Simulation summary

Calculations on Cu4AuSn in C2 with DFT (PBEsol) (remark: doubtful) yield an enthalpy of mixing ΔH$_{mix}$ from the R32 end members Au$_5$Sn and Cu$_5$Sn of -20.29 meV/atom.